Formula  Space group  experimental value  Functional  Formation enthalpy [eV per atom]
ZrScNaS4  P21/m  -  r2SCAN  -1.9
RbPb2Br5  Cmmm  -  HSEsol  -1.2
AuMn  Pmn21  -  r2SCAN  -0.3
MgNiC2N2  R-3m  -  r2SCAN  -0.1
CsCrS2  R-3m  -  r2SCAN  -1.2
NbTaTi  Fmm2  -  r2SCAN  0.0
CdKAs  P63/mmc  -  HSEsol  -0.5
rutile titanium dioxide  -  formation enthalpy = -218 kcal/mol (rutile, 298 K)  HSE06+D3  -3.2
BiSbBr2  C2/m  -  HSEsol  -0.4
AsCl5  Pmmn  -  r2SCAN+rVV10  -0.7
OsFeBa2O6  P-3m1  -  r2SCAN  -2.2
Hf3Ni3Sb2As2  I213  -  r2SCAN  -0.7
LaCuOTe  P4/nmm  -  HSE06  -2.1
Co3Si4O12  C2  -  r2SCAN+U  -2.3
double perovskite ReFeMn2O6  -  -  r2SCAN  -1.8
Ni2VSb2  I-42d  -  r2SCAN+rVV10  -0.2